Calculated properties

* Co2 Hf1 In2 Pd2 Ti1 (P4/nmm, No. 129), (2,2) superlattice: PET-OMat-S (machine-learned potential) volume 16.0 Å3/atom
* CdI2-type GeS2: HSE06+D3 density 3.778 g/cc, average nearest-neighbor distance 2.389 angstrom, cell parameter a 3.394 angstrom, unit-cell parameter c 6.025 angstrom, average nearest-neighbor distance around Ge (CN = 6) 2.389 angstrom [experiment: GeS2 (orthorhombic, Fdd2): density = 2.94 g/cm³ (287 K)]
* Ge4 La2 Ni1 Pt1 (Amm2, No. 38), (1,1) superlattice: HSEsol density of electronic states g(E) within roughly 0.4 eV on either side of the Fermi level 0.317 states/eV per atom
* Ga1 Ir2 W1 (P4/mmm, No. 123): r2SCAN formation energy from the elements -0.40 eV atom⁻¹
* Ba1 Ca1 Cu1 Li1 O4 (Pmmm, No. 47), (1,1) superlattice: r2SCAN (remark: doubtful) electron effective mass m* 1.58 m_e
* CrB-type YGe (Cmcm, No. 63): r2SCAN+SOC density of electronic states g(E) within roughly 0.4 eV on either side of the Fermi level 0.466 states/eV per atom
* As1 Ga4 P2 Sb1 (I-4, No. 82): TASK (remark: doubtful) electron effective mass m* 0.18 m_e
* Hf2Nb2C2SeS (P-6m2), 1 + 1 superlattice: r2SCAN+rVV10 density of electronic states g(E) within roughly 0.4 eV on either side of the Fermi level 0.352 states/eV per atom
* Ag2 S1 Se1 Tl2 (P21/m, No. 11), (2,2) superlattice: r2SCAN absorption edge at α = 10 μm⁻¹ 1.401 eV, reflectivity R(λ = 589 nm) 35.75 %, RI at 589 nm 3.603, imaginary part of the refractive index at 589 nm 1.116, RI at 193 nm 1.606, imaginary part of the refractive index at 193 nm 1.999
* SnPbBiSbO4Cl2 (Amm2), 1 + 1 superlattice: PBEsol electron effective mass m* 0.38 m_e
* Al1 Co4 Ga1 Nb2 (P4/mmm, No. 123), (1,1) superlattice: PBEsol density 8.447 g/cc, average nearest-neighbor distance 2.546 angstrom, cell parameter a 4.159 angstrom, unit-cell parameter c 5.891 angstrom, average nearest-neighbor distance around Ga (CN = 8) 2.553 angstrom, average nearest-neighbor distance around Al (CN = 8) 2.543 angstrom
* Sc2AsBi (R-3m): HSE06 density of electronic states g(E) within roughly 0.4 eV on either side of the Fermi level 0.160 states/eV per atom
* Hf2Sn (I4/mmm): LDA volume 20.5 Å3/atom
* Fr2ZnCdAs2 (P-6m2), 2 + 2 superlattice: PBEsol formation energy from the elements -0.32 eV atom⁻¹
* Mo2 Re2 Ta1 Ti1 (Pm, No. 6), (2,2) superlattice: r2SCAN volume 16.5 Å3/atom
* Ba1 Hg1 Sn1 Sr1 (P4/mmm, No. 123), (2,2) superlattice: MS-PBEl calculated band gap 0.00 eV